Calculated properties

1. an isolated pair of neutral Ar and I atoms, lowest electronic state found, relative to the separate atoms: scalar-relativistic CCSD(T) (remark: not checked against measurements) interaction energy (1.5 Å apart) 29.36 eV, interaction energy (1.6 Å apart) 21.00 eV, interaction energy (1.8 Å apart) 11.09 eV, interaction energy (2 Å apart) 5.821 eV, interaction energy (2.2 Å apart) 3.010 eV, interaction energy (2.4 Å apart) 1.525 eV
2. an isolated pair of neutral Sc and Se atoms, lowest electronic state found, relative to the separate atoms: scalar-relativistic ωB97M-V (remark: not checked against measurements) interaction energy (1.2 Å apart) 49.85 eV, interaction energy (1.3 Å apart) 32.83 eV, interaction energy (1.4 Å apart) 21.16 eV, interaction energy (1.5 Å apart) 12.82 eV, interaction energy (1.6 Å apart) 6.908 eV, interaction energy (1.8 Å apart) 0.028 eV
3. an isolated pair of neutral Co and Sr atoms, lowest electronic state found, relative to the separate atoms: scalar-relativistic LDA (remark: not checked against measurements) interaction energy (0.25 Å apart) 10435.7 eV, interaction energy (0.3 Å apart) 6873.5 eV, interaction energy (0.35 Å apart) 4550.7 eV, interaction energy (0.4 Å apart) 3147.6 eV, interaction energy (0.45 Å apart) 2259.2 eV, interaction energy (0.5 Å apart) 1648.7 eV
4. free pair of neutral chromium and cesium atoms, lowest electronic state found, relative to the separate atoms: scalar-relativistic PBE0 (remark: not checked against measurements) interaction energy (2.2 Å apart) 1.834 eV, interaction energy (2.4 Å apart) 0.802 eV, interaction energy (2.6 Å apart) 0.203 eV, interaction energy (2.8 Å apart) -0.162 eV, interaction energy (3 Å apart) -0.384 eV
5. free pair of neutral copper and lead atoms, lowest electronic state found, relative to the separate atoms: scalar-relativistic ωB97M-V (remark: not checked against measurements) interaction energy (0.35 Å apart) 8324.8 eV, interaction energy (0.4 Å apart) 5711.5 eV, interaction energy (0.45 Å apart) 4043.5 eV, interaction energy (0.5 Å apart) 2907.3 eV, interaction energy (0.6 Å apart) 1534.1 eV, interaction energy (0.7 Å apart) 857.6 eV
6. free pair of neutral rubidium and palladium atoms, lowest electronic state found, relative to the separate atoms: scalar-relativistic r2SCAN (remark: not checked against measurements) interaction energy (2.2 Å apart) -0.980 eV, interaction energy (2.4 Å apart) -1.383 eV
7. free pair of neutral boron and thallium atoms, lowest electronic state found, relative to the separate atoms: scalar-relativistic PBE0 (remark: not checked against measurements) interaction energy (0.5 Å apart) 674.7 eV, interaction energy (0.6 Å apart) 389.2 eV, interaction energy (0.7 Å apart) 228.3 eV
8. free pair of neutral technetium and tungsten atoms, lowest electronic state found, relative to the separate atoms: scalar-relativistic CCSD(T) (remark: not checked against measurements; lacks spin-orbit coupling, which matters here; less sure, as one determinant describes the pair poorly) interaction energy (1.8 Å apart) -2.846 eV
9. free pair of neutral chromium and zinc atoms, lowest electronic state found, relative to the separate atoms: scalar-relativistic LDA (remark: not checked against measurements) interaction energy (2 Å apart) 0.496 eV, interaction energy (2.2 Å apart) -0.321 eV, interaction energy (2.4 Å apart) -0.611 eV
10. free pair of neutral calcium and manganese atoms, lowest electronic state found, relative to the separate atoms: scalar-relativistic ωB97M-V (remark: not checked against measurements) interaction energy (1.1 Å apart) 42.94 eV, interaction energy (1.2 Å apart) 27.88 eV, interaction energy (1.3 Å apart) 18.30 eV, interaction energy (1.4 Å apart) 12.31 eV, interaction energy (1.5 Å apart) 8.331 eV, interaction energy (1.6 Å apart) 5.947 eV
11. free pair of neutral ruthenium and bismuth atoms, lowest electronic state found, relative to the separate atoms: scalar-relativistic r2SCAN (remark: not checked against measurements) interaction energy (0.4 Å apart) 8186.9 eV, interaction energy (0.45 Å apart) 5724.2 eV, interaction energy (0.5 Å apart) 4127.9 eV, interaction energy (0.6 Å apart) 2304.0 eV, interaction energy (0.7 Å apart) 1338.2 eV, interaction energy (0.8 Å apart) 794.2 eV
12. free pair of neutral carbon and potassium atoms, lowest electronic state found, relative to the separate atoms: scalar-relativistic MP2 (remark: not checked against measurements) interaction energy (0.8 Å apart) 73.51 eV, interaction energy (0.9 Å apart) 43.97 eV, interaction energy (1 Å apart) 26.86 eV, interaction energy (1.1 Å apart) 16.95 eV, interaction energy (1.2 Å apart) 11.13 eV, interaction energy (1.3 Å apart) 7.605 eV
13. free pair of neutral hafnium and platinum atoms, lowest electronic state found, relative to the separate atoms: scalar-relativistic r2SCAN (remark: not checked against measurements) interaction energy (0.45 Å apart) 7426.2 eV, interaction energy (0.5 Å apart) 5222.8 eV, interaction energy (0.6 Å apart) 2637.6 eV, interaction energy (0.7 Å apart) 1432.0 eV, interaction energy (0.8 Å apart) 811.9 eV, interaction energy (0.9 Å apart) 472.6 eV
14. free pair of neutral magnesium and bromine atoms, lowest electronic state found, relative to the separate atoms: scalar-relativistic r2SCAN (remark: not checked against measurements) interaction energy (2 Å apart) -2.155 eV, interaction energy (2.2 Å apart) -2.993 eV
15. free pair of neutral iodine and cesium atoms, lowest electronic state found, relative to the separate atoms: scalar-relativistic LDA (remark: not checked against measurements) interaction energy (1.4 Å apart) 83.00 eV, interaction energy (1.5 Å apart) 59.52 eV, interaction energy (1.6 Å apart) 42.80 eV, interaction energy (1.8 Å apart) 21.91 eV, interaction energy (2 Å apart) 10.14 eV, interaction energy (2.2 Å apart) 3.410 eV
16. an isolated pair of neutral He and Zn atoms, lowest electronic state found, relative to the separate atoms: scalar-relativistic MP2 (remark: not checked against measurements) interaction energy (1.2 Å apart) 5.829 eV, interaction energy (1.3 Å apart) 4.207 eV, interaction energy (1.4 Å apart) 3.130 eV, interaction energy (1.5 Å apart) 2.382 eV, interaction energy (1.6 Å apart) 1.839 eV, interaction energy (1.8 Å apart) 1.115 eV
17. free pair of neutral antimony and iodine atoms, lowest electronic state found, relative to the separate atoms: scalar-relativistic LDA (remark: not checked against measurements) interaction energy (0.8 Å apart) 767.6 eV, interaction energy (0.9 Å apart) 488.4 eV, interaction energy (1 Å apart) 311.3 eV, interaction energy (1.1 Å apart) 201.9 eV, interaction energy (1.2 Å apart) 133.7 eV, interaction energy (1.3 Å apart) 90.13 eV
18. free pair of neutral aluminum and calcium atoms, lowest electronic state found, relative to the separate atoms: scalar-relativistic CCSD(T) (remark: not checked against measurements; less sure, as one determinant describes the pair poorly) interaction energy (0.35 Å apart) 1655.7 eV
19. free pair of neutral oxygen and krypton atoms, lowest electronic state found, relative to the separate atoms: scalar-relativistic Hartree-Fock (remark: not checked against measurements) interaction energy (0.45 Å apart) 829.0 eV, interaction energy (0.5 Å apart) 615.9 eV, interaction energy (0.6 Å apart) 361.8 eV, interaction energy (0.7 Å apart) 218.5 eV, interaction energy (0.8 Å apart) 130.0 eV, interaction energy (0.9 Å apart) 76.49 eV
20. free pair of neutral chromium and silver atoms, lowest electronic state found, relative to the separate atoms: scalar-relativistic LDA (remark: not checked against measurements) interaction energy (1.2 Å apart) 50.95 eV, interaction energy (1.3 Å apart) 33.24 eV, interaction energy (1.4 Å apart) 20.87 eV, interaction energy (1.5 Å apart) 12.88 eV, interaction energy (1.6 Å apart) 7.666 eV, interaction energy (1.8 Å apart) 1.944 eV
21. free pair of neutral iridium and lead atoms, lowest electronic state found, relative to the separate atoms: scalar-relativistic ωB97M-V (remark: not checked against measurements; lacks spin-orbit coupling, which matters here) interaction energy (2 Å apart) 0.881 eV, interaction energy (2.2 Å apart) -2.149 eV, interaction energy (2.4 Å apart) -2.921 eV
22. free pair of neutral chromium and rhenium atoms, lowest electronic state found, relative to the separate atoms: scalar-relativistic PBE0 (remark: not checked against measurements) interaction energy (0.7 Å apart) 674.3 eV, interaction energy (0.8 Å apart) 376.0 eV, interaction energy (0.9 Å apart) 214.6 eV
23. free pair of neutral carbon and scandium atoms, lowest electronic state found, relative to the separate atoms: scalar-relativistic r2SCAN (remark: not checked against measurements) interaction energy (0.1 Å apart) 9321.8 eV, interaction energy (0.125 Å apart) 6551.4 eV, interaction energy (0.15 Å apart) 4840.3 eV, interaction energy (0.2 Å apart) 2870.6 eV, interaction energy (0.25 Å apart) 1810.1 eV, interaction energy (0.3 Å apart) 1197.0 eV
24. free pair of neutral phosphorus and gold atoms, lowest electronic state found, relative to the separate atoms: scalar-relativistic ωB97M-V (remark: not checked against measurements) interaction energy (2 Å apart) -1.929 eV